First-principles data

compound, symmetry, case, theory, remark, result
Li2TaSbO6, R3, +1.2% biaxial strain in the (11-20) plane, SevenNet-0 (machine-learned potential), -, strain energy E_s 2.704 meV/atom; ⟨σ_∥⟩ (tension positive) 3.297 GPa
InGa3As2Sb2, Amm2, +3% biaxial strain in the (010) plane, DFT (r2SCAN), -, strain energy E_s 16.78 meV/atom; ⟨σ_∥⟩ (tension positive) 3.196 GPa
ordered Ga0.5Al0.5P0.875As0.125, "P3m1, #156", "uniaxial [0001] strain of +1%, laterally clamped", GFN1-xTB (tight binding), -, "strain energy E_s 0.969 meV/atom; σ (uniaxial, tension positive) 1.390 GPa"
Fe3Co5, "Pmm2, #25", "+1.6% equibiaxial strain in (010), other strain components zero", DFT (PBEsol), doubtful, mean NN distance 2.419 Å; min. Co–1NN distance 2.412 Å; longest center-to-vertex distance in the Co coordination polyhedron 2.492 Å
K2NaGaP2, Ibam, -1.5% uniaxial strain along [010], DFT (PBE), -, longest center-to-vertex distance in the P coordination polyhedron 2.478 Å; average lateral strain 0.470 %
Cu5NiSn2, "Amm2, #38", under an applied pressure of 2.5 GPa, RPBE, -, density of states at the Fermi level 0.379 states/eV per atom
Cu2GeP2Cl2, Fmm2, -, WC, doubtful: it includes the strain energy of another functional's geometry, formation enthalpy -0.11 eV/atom
Sr2SnTiO6, "Fm-3m, #225", -, DFT (PBEsol), -, "density 5.764 g/cm3; mean NN distance 2.126 Å; lattice parameter a 7.961 Å; ⟨d_NN⟩ (Sr site, 8-fold coordination) 2.815 Å"
MnGeO2, P4mm, -, DFT-LDA, -, density of electronic states g(E) within roughly 0.2 eV on either side of the Fermi level 0.342 states/eV per atom; mean Fermi velocity ⟨v_F⟩ 3.491 10⁵ m/s; spin polarisation in the vicinity of the Fermi level -11.15 %; maximum local spin moment 3.466 μ_B
GaS, -, "sheet, on the lattice of GaSe", PBE+D3, -, E_vac − E_CBM 4.70 eV
MgZn6O7, C2/m, -, rigid-ion Morse (force field), -, Hill shear modulus 111.8 GPa; Young's modulus (Voigt–Reuss–Hill average) 279.6 GPa; isotropic Poisson ratio (VRH) 0.251; polycrystalline P-wave velocity 6.993 km s⁻¹; v_t (polycrystal) 4.032 km s⁻¹; elastic Debye temperature θ_D 638.0 K
Sb, "Pm-3m, #221", -, PW91, doubtful, density of electronic states g(E) within roughly 0.2 eV on either side of the Fermi level 0.498 states/eV per atom
ordered Zr0.5Ti0.5Si0.5Ge0.5, "Pm, #6", under an applied pressure of 4 GPa, DFT (PBEsol), -, atomic volume 15.9 Å³/atom
HfWO5, "Pmn21, #31", -, RPBE, -, atomic volume 14.9 Å³/atom
NbNiCuAl, "P4mm, #99", -, PET-OMat-S (machine-learned potential), without LO-TO splitting, ω_max(Γ) 306 1/cm
alpha-Ga2O3, -, +2% (0001) biaxial strain, DFT (PBEsol), -, strain energy E_s 10.42 meV/atom; ⟨σ_∥⟩ (tension positive) 8.678 GPa